DFT results

Task: estimate the HSEsol result for the neutral Al vacancy (V(Al)) (site 4 of 4) in ordered In0.2Al0.8Sb [No. 8] (30-atom cell) (remark: doubtful: the step to a band edge, which was taken from another method's bands, may not hold here).
Answer: theoretical gap between filled and empty levels 0.000 eV

Task: estimate the GGA-PBEsol result for a Br substitutional on S (Br(S)) (site 2 of 3) in Pb7S6Se [No. 166] (16.7% Br).
Answer: theoretical gap between filled and empty levels 0.000 eV

Q: What does PBE+D3(BJ) give for the neutral Te vacancy (V(Te)) (next to 6 Sb) in BiSbTe3 [No. 12] (30-atom cell)?
A: The theoretical gap between filled and empty levels is 0.018 eV.

Task: estimate the PBE0 result for a neutral lattice vacancy (V(Ge)) (site 1 of 2) in 4H-germanium [No. 194] (32-atom cell) (remark: doubtful: the moment doesn't fit the electron count, so bands are partly filled on this k-mesh).
Answer: theoretical gap between filled and empty levels 0.000 eV, net spin moment of the cell 1 μB and largest spin moment on one atom 0.151 μB

Q: What does GGA-PBEsol give for neutral interstitial Sb (Sb(i)) in GaAlAsSb [No. 156] (under -2% of biaxial strain in the (0001) plane (on the ordered crystal's own axes), 36-atom cell)?
A: The theoretical gap between filled and empty levels is 0.000 eV.

Q: What does HSE03 give for a C substitutional on N (C(N)) (site 1 of 7) in Y2Sc2In3N7 [No. 44] (14.3% C)?
A: The theoretical gap between filled and empty levels is 0.000 eV.

Task: estimate the LDA result for TiSnS4 [No. 164] (under -0.8% of biaxial strain in the (0001) plane).
Answer: theoretical gap between filled and empty levels 0.159 eV

Q: What does PBEsol+D3 give for CsK3Hg4Sb4 [No. 10] (remark: doubtful: it relaxed to a cell whose proportions differ from the given one's by over 8%)?
A: The theoretical gap between filled and empty levels is 0.078 eV.

Task: estimate the GGA-PBE result for a neutral Sn vacancy (next to 3 Se and 3 Te) in Sn3Se2Te [P-3m1] (24-atom cell).
Answer: theoretical gap between filled and empty levels 0.000 eV

Q: What does GGA-PBEsol give for a Ga substitutional on Si (Ga(Si)) (site 4 of 4) in SnSi2Ge3 [No. 1] (1 in 12)?
A: The theoretical gap between filled and empty levels is 0.000 eV.

Q: What does HSE06@PBE give for the neutral Si vacancy (V(Si)) in ordered Ge0.5Si0.5O2 [No. 4] (24-atom cell)?
A: The theoretical gap between filled and empty levels is 2.445 eV, the net spin moment of the cell is 4 μB and the largest spin moment on one atom is 0.592 μB.

Task: estimate the LDA result for a Sn substitutional on As (Sn(As)) in CuAsN2 [No. 122] (1 in 8).
Answer: theoretical gap between filled and empty levels 0.000 eV

Q: What does HSE06@PBE give for BiSb3Se3Te3 [No. 8] (remark: doubtful: the step to a band edge, which was taken from another method's bands, may not hold here)?
A: The theoretical gap between filled and empty levels is 0.000 eV.

Q: What does GGA-PBEsol give for Zn substituting for Ga (next to 3 As and 1 P) in In6Ga2PAs7 [Pm] (1 in 4)?
A: The theoretical gap between filled and empty levels is 0.000 eV.

Q: What does GGA-PBEsol give for ordered InAs0.8Sb0.2 [No. 160]?
A: The theoretical gap between filled and empty levels is 0.000 eV.

Q: What does PBE0@PBE give for the neutral Sb vacancy (V(Sb)) in PbSb2O6-type strontium metaantimonate [No. 162] (27-atom cell)?
A: The theoretical gap between filled and empty levels is 2.336 eV, the net spin moment of the cell is 5 μB and the largest spin moment on one atom is 0.414 μB.